DFT results

reactant complex of the gas-phase reaction MoO2Br2 + Si(OH)3(Si(OH)3) → MoO2(Si(OH)3)Br + SiBr(OH)3, singlet; second reactant: a molecular model of an oxygen vacancy, which is an Si-Si bond; surface modeled: silica / ωB97X-D3(BJ) / Mo-Br bond length (bond that breaks during the reaction): 2.53 Å / Mo-Br MBO (bond broken on reaction): 0.80 / Si···Si separation for the bond broken by the reaction: 2.32 Å / Mayer bond order of the Si-Si bond cleaved in the reaction: 0.89 / distance between the Mo and Si atoms that become bonded in the reaction: 3.59 Å / molybdenum-silicon bond order from Mayer analysis for the bond that the reaction forms: 0.00